crystal	symmetry	functional	remark	energy of mixing from Sb4SiSe8 and Sb4SiS8 in the F-43m structure [meV/atom]
rhombohedral Sb$_4$SiSe$_2$S$_6$	R3m	TPSSh	doubtful: it includes the strain energy of another functional's geometry	2.649